crystal; space group; case; measured; method; remark; result
Pb₂(VO)₃(SeO₃)₅; Pnma, #62; using the r2SCAN+U-optimized structure; Pb2(VO)3(SeO3)5 (orthorhombic): band gap 3.14 eV; hybrid DFT (HSE06); -; calculated bandgap 3.9 eV
CdI2-type SnSe₂; -; -; band gap 1.02 eV; r2SCAN+rVV10, corrected for spin-orbit coupling; -; calculated bandgap 0.9 eV
Ba₃ZnSb₂O₉; P6₃/mmc, #194; -; -; HSE06+D3; -; formation energy from the elements -2.3 eV atom⁻¹
siderite (FeCO₃); -; -; ordered moment 5 μB (calcite type, for Fe, neutron diffraction); r2SCAN+D3; D3 may have made this false; spin magnetic moment of Fe 3.42 μB